DFT results

1. C54 titanium disilicide: phonons alone in r2SCAN, at 300 K mean free path of electrons at 300 K in r2SCAN, with any correction for spin-orbit coupling 12.2 nm, phonon-limited resistivity at 300 K 11.13 μΩ cm; vs experiment: resistivity 17 μΩ cm (silicide on bulk Si)
2. monoclinic Hf4C2N (C2/m, monoclinic): the Boltzmann equation for a metal (on r2SCAN's electron-phonon coupling, with PBEsol's spin-orbit correction) mean free path of electrons at 300 K in r2SCAN, with any correction for spin-orbit coupling 6.4 nm, phonon-limited resistivity at 300 K in r2SCAN, with any correction for spin-orbit coupling 35.19 μΩ cm, resistivity at 300 K of a square wire 8 nm wide in r2SCAN, with any correction for spin-orbit coupling 53.5 μΩ cm, Drude lifetime of the electrons at 300 K in r2SCAN, with any correction for spin-orbit coupling 12.5 fs, ratio of the highest to the lowest resistivity by direction in r2SCAN, with any correction for spin-orbit coupling 1.26, phonon-limited resistivity at 300 K along the best direction in r2SCAN, with any correction for spin-orbit coupling 31.40 μΩ cm